PBEsol gives the band of the Si-N stretch of NH2 bonded to Si (3 modes per cell) at the reacting site before the step N-H* + Si(nPr)Cl3 → N-Si(nPr)Cl2* + HCl on β-Si3N4(0001) with 6.0 NH2 and 6.0 NH per nm² (1.5 nm² cell) a mean length of the stretching bonds of 1.732 Å.
PBEsol predicts that the band of the Si-O stretch of OH bonded to Si (mixed with the motion of the slab's own bonds; the higher in wavenumber of 2 such; 2 modes per cell) at the reacting site after the step O-SiMe3* + AlMe3 → O-AlMe2* + SiMe4 (earlier: SiMe3(NMe2) binds at O-H and loses NMe2 as HNMe2) on α-cristobalite SiO2(101) with 4.9 single silanols per nm² (1.6 nm² cell) (remark: the product may have lower forms) has a mean length of the stretching bonds of 1.627 Å.